Calculated properties

- In3Ga2As5 in I-4m2, Te substituting for As (next to 4 In), 10% Te: PBE cell length a 4.305 angstrom, unit cell dimension c 30.60 angstrom, average distance from the impurity site to the 4 nearest atoms 2.907 angstrom, lattice volume change on a per-atom basis 4.162 %
- ordered Ge0.4Si0.6 in Imm2, No. 44, substitutional Ga on the Ge site (Ga_Ge) (site 2 of 4), 1 in 12: r²SCAN cell length a 3.884 angstrom, b 3.914 angstrom, unit cell dimension c 27.75 angstrom, average distance from the impurity site to the 4 nearest atoms 2.409 angstrom, lattice volume change on a per-atom basis 0.085 %